DFT results

We ran ωB97M-V/C-PCM//B3LYP-D4 on H3PO4-mediated hydrolytic rupture of the Si-H bond in Si(OSiH3)2(SiH3)-H (aq), a cluster model of the native oxide on Si (3 further explicit waters, etchant at 1 mol/L, associative path) (remark: this method missed its lab check; the change with temperature is unreliable) and found that its log10 of the Eyring rate per bond in s⁻¹ (80 °C, 1 mol/L of etchant) is -4.8 and its log10 of the Eyring rate per bond in s⁻¹ (160 °C, 1 mol/L of etchant) is -3.7. We ran RPBE on Co replacing Cu at the coincidence-site interface joining the Al-terminated (001) face of θ-CuAl2 to the (001) face of TiN (one solute atom per 0.72 nm², matched at 1:4 surface cells, rotated by 0°, TiN strained by 0.3% and 0.3%) (remark: not checked against measurements; an idealized interface, with no sites tried inside the TiN) and found that its segregation energy from a substitutional site in bulk CuAl2 (negative if bound) (most stable site) is -0.36 eV.